When a freestanding 0.62 nm (111) film of NiSi2 (space group Fm-3m) (6 atomic planes, both surfaces ending in Si 0.78 Å above the adjacent Ni plane as cut, ordered O overlayer adsorbed on the upper surface at a coverage of 8 atoms nm⁻²) is calculated with RPBE on rescaled r2SCAN geometries (remark: this method missed its lab check on elements' work functions), the average work function of the top and bottom surfaces is 5.30 eV.